DFT results

When neutral antisite Ni on the Nb sublattice in Ni3Nb2Si (R-3m) (pure-element reservoirs, 24-atom supercell) is calculated with DFT (PBEsol), the formation energy is 0.13 eV. When a neutral Bi vacancy in PdNiIn2Bi (P3m1) (30-atom cell, from the pure elements) is calculated with SevenNet-0 (machine-learned potential), the formation energy is 0.59 eV. When neutral antisite Al on the Ag sublattice (next to 2 Ag, 5 Al and 5 Co) in Al3Ag2Co3 (C2) (pure-element reservoirs, 32-atom supercell) is calculated with HSE06 hybrid DFT (remark: doubtful: it includes the strain energy of another functional's geometry), the formation energy is -1.00 eV. We ran DFT-LDA on the neutral Se vacancy (site 2 of 3) in Sn2Pb4S3Se3 (Pmm2) (pure-element reservoirs, 24-atom supercell) and found that its formation energy is 2.34 eV. When a neutral Ru-on-Pt antisite (5-fold site) in Y2RuPt3Ga4 (P-4m2) (40-atom cell, from the pure elements) is calculated with r²SCAN+SOC (remark: doubtful: it includes the strain energy of another functional's geometry), the formation energy is 1.66 eV. We ran r2SCAN meta-GGA on neutral antisite Ga on the Fe sublattice (site 1 of 2) in Ga5Co8Fe3 (R-3m) (pure-element reservoirs, 48-atom supercell) and found that its formation energy is 0.62 eV. When a neutral Se-on-Co antisite (4-fold site) in Co5Se8 (I-4m2) (26-atom cell, Se-rich) is calculated with r²SCAN+rVV10, the formation energy is 1.28 eV. When the neutral Ge vacancy in TiHfGe (P4/nmm) (pure-element reservoirs, 24-atom supercell) is calculated with DFT (PBEsol), the formation energy is 4.24 eV. When the neutral Fe vacancy in Fe2EuBaO5 (P4/mmm) (pure-element reservoirs, 36-atom supercell) is calculated with r2SCAN meta-GGA (remark: not the ground state), the formation energy is 1.14 eV. When neutral antisite Sc on the Pt sublattice (5-fold site) in CuPt3Sc2Si4 (P-4m2) (pure-element reservoirs, 40-atom supercell) is calculated with HSE06 hybrid DFT (remark: doubtful: it includes the strain energy of another functional's geometry), the formation energy is 3.41 eV. When neutral antisite Pd on the Hf sublattice (14-fold site) in PdHf2 (Fd-3m) (24-atom host supercell, Hf-rich regime) is calculated with PET-MAD-S 1.6 (machine-learned potential), the formation energy is 0.85 eV. When the neutral Mo vacancy in AlRh2Mo (P4/mmm) (pure-element reservoirs, 32-atom supercell) is calculated with r2SCAN meta-GGA, the formation energy is 3.03 eV. We ran PET-MAD-S 1.6 (machine-learned potential) on neutral antisite Te on the Se sublattice (site 4 of 6) in TiZrSe3Te (Pm) (pure-element reservoirs, 24-atom supercell) (remark: doubtful: it includes the strain energy of another functional's geometry) and found that its formation energy is 0.80 eV. When the neutral Se vacancy (site 1 of 10) in MoTa4Se10 (Cm) (pure-element reservoirs, 45-atom supercell) is calculated with r²SCAN+D3(BJ), the formation energy is 2.70 eV. We ran PET-OMat-S (machine-learned potential) on neutral antisite Ta on the Ti sublattice (site 1 of 2) in Nb3TaTi4C8 (C2/m) (pure-element reservoirs, 48-atom supercell) and found that its formation energy is 0.42 eV. When a neutral Cu vacancy (next to 1 Co and 5 Cu) in TaNbCo2Cu2 (Cm) (36-atom cell, from the pure elements) is calculated with HSE06 hybrid DFT (remark: doubtful: it includes the strain energy of another functional's geometry), the formation energy is 0.68 eV. When the neutral Ni vacancy in Ni2Co7 (P-31m) (27-atom host supercell, Ni-rich regime) is calculated with vdW-DF-cx (remark: doubtful: it includes the strain energy of another functional's geometry), the formation energy is 2.12 eV. We ran HSE06 hybrid DFT on the neutral B interstitial in Pd4SrSi2 (P42/mnm) (pure-element reservoirs, 28-atom supercell) (remark: doubtful: it includes the strain energy of another functional's geometry) and found that its formation energy is 1.10 eV. When neutral antisite Rh on the Ir sublattice in PtRhIr2 (P4/mmm) (pure-element reservoirs, 32-atom supercell) is calculated with r2SCAN meta-GGA, the formation energy is -0.21 eV. When the neutral O vacancy (1-fold site) in Ni2CaP2O8 (R-3) (pure-element reservoirs, 52-atom supercell) is calculated with DFT (PBEsol), the formation energy is 3.92 eV. When the neutral Au vacancy in Zn6Au3La2 (P31m) (pure-element reservoirs, 33-atom supercell) is calculated with BEEF-vdW (remark: doubtful: it includes the strain energy of another functional's geometry), the formation energy is 1.15 eV. When the neutral Ru vacancy (next to 2 Co, 4 Mo, 4 Rh and 2 Ru) in CoRhRuMo (Pm) (pure-element reservoirs, 32-atom supercell) is calculated with HSE06 hybrid DFT (remark: doubtful: it includes the strain energy of another functional's geometry), the formation energy is 2.79 eV. We ran r2SCAN meta-GGA on a neutral Mo vacancy in VMoC (P3m1) (27-atom cell, from the pure elements) and found that its formation energy is 3.50 eV. We ran r²SCAN+D3(BJ) on the neutral Te vacancy in HgTeSe2 (C2/m) (pure-element reservoirs, 36-atom supercell) (remark: doubtful) and found that its formation energy is 1.01 eV. We ran PET-MAD-S 1.6 (machine-learned potential) on the neutral S vacancy (site 1 of 3) in a sheet of ordered PtS1.5Se0.5 (pure-element reservoirs, 36-atom supercell) and found that its formation energy is 2.40 eV. We ran PET-MAD-S 1.6 (machine-learned potential) on neutral antisite Cu on the Ti sublattice in Cu4Ti3Ge2 (P31m) (pure-element reservoirs, 27-atom supercell) and found that its formation energy is 1.88 eV. We ran r2SCAN meta-GGA on neutral antisite Ba on the Sr sublattice in ordered Ba0.5Sr0.25Ca0.25 (P4mm) (pure-element reservoirs, 32-atom supercell) and found that its formation energy is 0.05 eV. We ran PET-OMat-S (machine-learned potential) on the neutral Ca vacancy in Cu2CaSr2 (P4/mbm) (pure-element reservoirs, 30-atom supercell) and found that its formation energy is 0.57 eV. We ran r2SCAN meta-GGA on a neutral S vacancy (site 4 of 4) in In3GaS4 (Pm) (32-atom cell, from the pure elements) (remark: doubtful: it includes the strain energy of another functional's geometry) and found that its formation energy is 2.53 eV. We ran PET-OMat-S (machine-learned potential) on neutral antisite Ta on the Pd sublattice in PdNb5Ta2 (I4/mmm) (pure-element reservoirs, 32-atom supercell) and found that its formation energy is 0.29 eV. We ran PET-OMAD-S (machine-learned potential) on the neutral B interstitial in Mo7Nb (R-3m) (32-atom host supercell, Nb-rich regime) and found that its formation energy is 1.38 eV. When a neutral Se interstitial in Ni3GeSe4 (I-42m) (32-atom cell, from the pure elements) is calculated with r2SCAN meta-GGA (remark: doubtful: the cells may differ in a second way, such as a distortion that only some of them made, so their differences needn't come from the stated change), the formation energy is 0.94 eV.